Crystal & System & Theory & Remark & Result \\
\hline
amorphous mixed oxide of indium, gallium and zinc in the atomic proportions 3:1:1 & O atom (neighbours In at 2.07 Å (which has 5 O), In at 2.18 Å (6 O), In at 2.25 Å (6 O)), defect-free quenched configuration #4, spectral broadening 1 eV, measured ZnO peak used as the energy calibration standard & r²SCAN with a full core hole & not checked against measurements; a learned potential made the glass & σ$_{peak}$ (O K-edge absorption, 1st of 2 peaks) 0.83 Mb; O K-edge absorption cross section at the 2nd of 2 peaks 1.03 Mb \\
amorphous InGaZnO$_4$ (a-InGaZnO$_4$) & O atom (of a hydroxyl; neighbours Ga at 1.95 Å (which has 4 O), In at 2.24 Å (6 O), In at 2.57 Å (5 O); H at 0.969 Å; 0.97 Å from the defect) at interstitial H (charge +1; as a hydroxyl; nearest metals Ga at 2.5 Å, In at 2.6 Å, In at 2.8 Å, Zn at 2.8 Å and Ga at 2.8 Å), broadening = 1 eV, energy calibrated to expt. ZnO peak & r²SCAN with a full core hole & not checked against measurements; a learned potential made the glass & σ$_{peak}$ (O K-edge absorption, 1st of 3 peaks) 1.67 Mb; O K-edge absorption cross section at the 2nd of 3 peaks 1.07 Mb; O K-edge absorption cross section at the 3rd of 3 peaks 0.49 Mb \\
In-Zn-O in the amorphous phase (In:Zn at. ratio 1:1) & O atom (neighbours Zn at 1.96 Å (which has 5 O), Zn at 1.97 Å (4 O), Zn at 2.04 Å (4 O), In at 2.17 Å (6 O)), defect-free quenched configuration #2, spectral broadening 1 eV, measured ZnO peak used as the energy calibration standard & LAK with a full core hole on r²SCAN geometries & not checked against measurements; a learned potential made the glass & σ$_{peak}$ (O K-edge absorption, 1st of 3 peaks) 1.23 Mb; O K-edge absorption cross section at the 2nd of 3 peaks 0.78 Mb; O K-edge absorption cross section at the 3rd of 3 peaks 0.42 Mb \\
amorphous mixed oxide of indium, gallium and zinc in the atomic proportions 5:1:6 & O atom (neighbours Zn at 1.94 Å (which has 5 O), In at 2.04 Å (6 O), In at 2.18 Å (4 O); 3.98 Å from the defect) at an O vacancy (charge 0; the missing O was bonded to 2 In, 1 Ga and 1 Zn; nearest metals Ga at 1.6 Å, In at 1.8 Å, Zn at 2.3 Å, In at 2.7 Å and In at 3.5 Å), broadening = 1 eV, energy calibrated to expt. ZnO peak & r²SCAN with half a core hole & not checked against measurements; a learned potential made the glass & σ$_{peak}$ (O K-edge absorption, 1st of 4 peaks) 0.86 Mb; O K-edge absorption cross section at the 2nd of 4 peaks 0.84 Mb; O K-edge absorption cross section at the 3rd of 4 peaks 0.68 Mb; σ$_{abs}$ at the 4th of 4 O K-edge maxima 0.66 Mb \\
amorphous mixed oxide of indium, gallium and zinc in the atomic proportions 1:3:2 & O atom (neighbours Ga at 1.82 Å (which has 4 O), Zn at 1.87 Å (4 O), Ga at 1.88 Å (3 O); 3.06 Å from the defect) at an O vacancy (charge 0; the missing O was bonded to 3 Ga; nearest metals Ga at 1.4 Å, Ga at 1.7 Å, Ga at 1.9 Å, Zn at 3.5 Å and Zn at 3.5 Å), broadening = 1 eV, energy calibrated to expt. ZnO peak & r²SCAN with half a core hole & not checked against measurements; a learned potential made the glass & σ$_{peak}$ (O K-edge absorption, 1st of 4 peaks) 1.01 Mb; O K-edge absorption cross section at the 2nd of 4 peaks 1.08 Mb; O K-edge absorption cross section at the 3rd of 4 peaks 1.11 Mb; σ$_{abs}$ at the 4th of 4 O K-edge maxima 0.68 Mb \\
amorphous mixed oxide of indium, gallium and zinc in the atomic proportions 1:1:4 & O atom (neighbours Ga at 1.86 Å (which has 4 O), Zn at 1.93 Å (4 O), In at 2.28 Å (5 O), In at 2.63 Å (4 O); 2.73 Å from the defect) at an O vacancy (charge 0; the missing O was bonded to 2 In and 2 Zn; nearest metals In at 1.8 Å, In at 2.2 Å, Zn at 2.4 Å, Zn at 3.0 Å and Zn at 3.4 Å), broadening = 1 eV, energy calibrated to expt. ZnO peak & r²SCAN with a full core hole & not checked against measurements; a learned potential made the glass; it may ionize in a larger cell & σ$_{peak}$ (O K-edge absorption, 1st of 2 peaks) 1.16 Mb; O K-edge absorption cross section at the 2nd of 2 peaks 0.37 Mb \\
amorphous In-Ga-Zn oxide (In:Ga:Zn = 4:1:1) & O atom (neighbours In at 2.14 Å (which has 5 O), In at 2.18 Å (5 O), In at 2.22 Å (4 O), In at 2.23 Å (5 O); 2.48 Å from the defect) at an O vacancy (charge 0; the missing O was bonded to 3 In; nearest metals In at 1.5 Å, In at 1.9 Å, In at 2.9 Å, In at 3.5 Å and In at 3.7 Å), 1 eV broadening, energy scale calibrated to ZnO's measured peak & r²SCAN with half a core hole & not checked against measurements; a learned potential made the glass; the structure isn't a minimum in HSE06 & σ$_{peak}$ (O K-edge absorption, 1st of 2 peaks) 1.20 Mb; O K-edge absorption cross section at the 2nd of 2 peaks 0.95 Mb \\
amorphous In-Zn oxide (In:Zn = 1:3) & O atom (neighbours Zn at 1.85 Å (which has 4 O), Zn at 1.86 Å (4 O), In at 2.02 Å (6 O); 3.45 Å from the defect) at an O vacancy (charge +2; the missing O was bonded to 4 Zn; nearest metals Zn at 2.4 Å, Zn at 2.5 Å, Zn at 2.6 Å, Zn at 2.6 Å and Zn at 3.3 Å), 1 eV broadening, energy scale calibrated to ZnO's measured peak & LAK with a full core hole on r²SCAN geometries & not checked against measurements; a learned potential made the glass; includes a lasting rearrangement of the glass & σ$_{peak}$ (O K-edge absorption, 1st of 4 peaks) 0.76 Mb; O K-edge absorption cross section at the 2nd of 4 peaks 0.66 Mb; O K-edge absorption cross section at the 3rd of 4 peaks 0.69 Mb; σ$_{abs}$ at the 4th of 4 O K-edge maxima 0.48 Mb \\
In-Ga-O in the amorphous phase (In:Ga at. ratio 3:1) & O atom (neighbours Ga at 1.92 Å (which has 5 O), In at 2.08 Å (5 O), In at 2.11 Å (5 O)), defect-free quenched configuration #1, spectral broadening 1 eV, measured ZnO peak used as the energy calibration standard & r²SCAN with a full core hole & not checked against measurements; a learned potential made the glass & σ$_{peak}$ (O K-edge absorption, 1st of 4 peaks) 0.91 Mb; O K-edge absorption cross section at the 2nd of 4 peaks 0.69 Mb; O K-edge absorption cross section at the 3rd of 4 peaks 0.89 Mb; σ$_{abs}$ at the 4th of 4 O K-edge maxima 0.60 Mb \\
amorphous mixed oxide of indium, gallium and zinc in the atomic proportions 4:2:3 & O atom (neighbours In at 2.01 Å (which has 4 O), In at 2.17 Å (6 O), In at 2.30 Å (6 O), Zn at 2.32 Å (5 O); 2.28 Å from the defect) at an O vacancy (charge +2; the missing O was bonded to 2 In and 1 Zn; nearest metals Zn at 2.0 Å, In at 2.4 Å, In at 2.6 Å, In at 3.1 Å and Zn at 3.1 Å), broadening = 1 eV, energy calibrated to expt. ZnO peak & r²SCAN with half a core hole & not checked against measurements; a learned potential made the glass & σ$_{peak}$ (O K-edge absorption, 1st of 3 peaks) 1.24 Mb; O K-edge absorption cross section at the 2nd of 3 peaks 0.69 Mb; O K-edge absorption cross section at the 3rd of 3 peaks 0.73 Mb \\
amorphous mixed oxide of indium, gallium and zinc in the atomic proportions 1:3:6 & O atom (neighbours Ga at 1.92 Å (which has 4 O), Zn at 1.99 Å (4 O), Zn at 2.01 Å (4 O), Zn at 2.07 Å (4 O); 2.55 Å from the defect) at an O vacancy (charge +2; the missing O was bonded to 4 Zn; nearest metals Zn at 2.2 Å, Zn at 2.3 Å, Zn at 2.5 Å, Zn at 2.6 Å and Zn at 2.7 Å), broadening = 1 eV, energy calibrated to expt. ZnO peak & r²SCAN with a full core hole & not checked against measurements; a learned potential made the glass & σ$_{peak}$ (O K-edge absorption, 1st of 3 peaks) 1.25 Mb; O K-edge absorption cross section at the 2nd of 3 peaks 0.79 Mb; O K-edge absorption cross section at the 3rd of 3 peaks 0.47 Mb \\
amorphous mixed oxide of indium, gallium and zinc in the atomic proportions 3:1:2 & O atom (neighbours Zn at 1.97 Å (which has 4 O), Zn at 1.99 Å (5 O), Zn at 2.00 Å (4 O), Ga at 2.04 Å (5 O)), defect-free quenched configuration #2, spectral broadening 1 eV, measured ZnO peak used as the energy calibration standard & r²SCAN with half a core hole & not checked against measurements; a learned potential made the glass & σ$_{peak}$ (O K-edge absorption, 1st of 4 peaks) 0.94 Mb; O K-edge absorption cross section at the 2nd of 4 peaks 1.03 Mb; O K-edge absorption cross section at the 3rd of 4 peaks 1.11 Mb; σ$_{abs}$ at the 4th of 4 O K-edge maxima 0.49 Mb \\